DFT results

- film of cubic PbTe (100) on cubic NaI (100): r2SCAN+rVV10 with HSE06 band edges valence band discontinuity ΔE<sub>v</sub> (positive if higher in PbTe) 1.83 eV, conduction band discontinuity ΔE<sub>c</sub> (positive if higher in PbTe) -2.26 eV
- P42/nmc ZrO2(001) on Ama2 Sr2SnS4(100), fit 2: r2SCAN+rVV10 with HSE06 band edges valence band discontinuity ΔE<sub>v</sub> (positive if higher in ZrO<sub>2</sub>) -2.08 eV, conduction band discontinuity ΔE<sub>c</sub> (positive if higher in ZrO<sub>2</sub>) 0.0293 eV
- film of cubic BP (110) on cubic La<sub>2</sub>Zr<sub>2</sub>O<sub>7</sub> (110): r2SCAN+rVV10 with HSE06 band edges valence band discontinuity ΔE<sub>v</sub> (positive if higher in BP) 2.43 eV, conduction band discontinuity ΔE<sub>c</sub> (positive if higher in BP) -1.17 eV
- film of tetragonal CuAlS<sub>2</sub> (101) on orthorhombic Y<sub>3</sub>TaO<sub>7</sub> (110), fit 2: r2SCAN+rVV10 with HSE06 band edges valence band discontinuity ΔE<sub>v</sub> (positive if higher in CuAlS<sub>2</sub>) 2.20 eV, conduction band discontinuity ΔE<sub>c</sub> (positive if higher in CuAlS<sub>2</sub>) 0.274 eV
- Fm-3m CaF2(111) on Pnma SrV2O6(001): r2SCAN+rVV10 with HSE06 band edges valence band discontinuity ΔE<sub>v</sub> (positive if higher in CaF<sub>2</sub>) -2.07 eV, conduction band discontinuity ΔE<sub>c</sub> (positive if higher in CaF<sub>2</sub>) 3.22 eV
- film of cubic Li<sub>2</sub>S (111) on hexagonal Ca<sub>5</sub>P<sub>3</sub>O<sub>12</sub>F (11-20): r2SCAN+rVV10 with HSE06 band edges valence band discontinuity ΔE<sub>v</sub> (positive if higher in Li<sub>2</sub>S) 2.48 eV, conduction band discontinuity ΔE<sub>c</sub> (positive if higher in Li<sub>2</sub>S) -0.744 eV
- film of orthorhombic CaSc<sub>2</sub>O<sub>4</sub> (001) on cubic ZrO<sub>2</sub> (111): r2SCAN+rVV10 with HSE06 band edges valence band discontinuity ΔE<sub>v</sub> (positive if higher in CaSc<sub>2</sub>O<sub>4</sub>) 0.0728 eV, conduction band discontinuity ΔE<sub>c</sub> (positive if higher in CaSc<sub>2</sub>O<sub>4</sub>) 0.274 eV
- film of cubic K<sub>2</sub>SiF<sub>6</sub> (110) on orthorhombic YF<sub>3</sub> (010): r2SCAN+rVV10 with HSE06 band edges valence band discontinuity ΔE<sub>v</sub> (positive if higher in K<sub>2</sub>SiF<sub>6</sub>) -0.148 eV, conduction band discontinuity ΔE<sub>c</sub> (positive if higher in K<sub>2</sub>SiF<sub>6</sub>) -0.260 eV
- film of trigonal MgCl<sub>2</sub> (0001) on SnSe (100) [Pnma], fit 2: r2SCAN+rVV10 with HSE06 band edges valence band discontinuity ΔE<sub>v</sub> (positive if higher in MgCl<sub>2</sub>) -4.35 eV, conduction band discontinuity ΔE<sub>c</sub> (positive if higher in MgCl<sub>2</sub>) 1.67 eV
- film of SiO<sub>2</sub> (100) [P4<sub>1</sub>2<sub>1</sub>2] on tetragonal CuInS<sub>2</sub> (101): r2SCAN+rVV10 with HSE06 band edges valence band discontinuity ΔE<sub>v</sub> (positive if higher in SiO<sub>2</sub>) -3.62 eV, conduction band discontinuity ΔE<sub>c</sub> (positive if higher in SiO<sub>2</sub>) 2.75 eV
- film of rhombohedral Ba<sub>2</sub>NF (0001) on orthorhombic Ag<sub>2</sub>BaSnS<sub>4</sub> (010): r2SCAN+rVV10 with HSE06 band edges valence band discontinuity ΔE<sub>v</sub> (positive if higher in Ba<sub>2</sub>NF) 0.645 eV, conduction band discontinuity ΔE<sub>c</sub> (positive if higher in Ba<sub>2</sub>NF) 1.16 eV
- film of hexagonal BeO (10-10) on tetragonal TlSe (211), fit 2: r2SCAN+rVV10 with HSE06 band edges valence band discontinuity ΔE<sub>v</sub> (positive if higher in BeO) -3.56 eV, conduction band discontinuity ΔE<sub>c</sub> (positive if higher in BeO) 5.51 eV
- film of tetragonal SnO<sub>2</sub> (100) on cubic Sc<sub>2</sub>O<sub>3</sub> (100): r2SCAN+rVV10 with HSE06 band edges valence band discontinuity ΔE<sub>v</sub> (positive if higher in SnO<sub>2</sub>) -0.824 eV, conduction band discontinuity ΔE<sub>c</sub> (positive if higher in SnO<sub>2</sub>) -3.66 eV
- film of monoclinic ScTaO<sub>4</sub> (110) on cubic MgSe<sub>2</sub> (110): r2SCAN+rVV10 with HSE06 band edges valence band discontinuity ΔE<sub>v</sub> (positive if higher in ScTaO<sub>4</sub>) -2.45 eV, conduction band discontinuity ΔE<sub>c</sub> (positive if higher in ScTaO<sub>4</sub>) 0.678 eV
- film of cubic NaCl (110) on tetragonal InGaP<sub>2</sub> (112) [zincblende (110)], fit 3: r2SCAN+rVV10 with HSE06 band edges valence band discontinuity ΔE<sub>v</sub> (positive if higher in NaCl) -3.56 eV, conduction band discontinuity ΔE<sub>c</sub> (positive if higher in NaCl) 1.35 eV
- film of cubic MgS (100) on tetragonal Pb<sub>2</sub>ZrTiO<sub>6</sub> (110) [perovskite (100)]: r2SCAN+rVV10 with HSE06 band edges valence band discontinuity ΔE<sub>v</sub> (positive if higher in MgS) 0.506 eV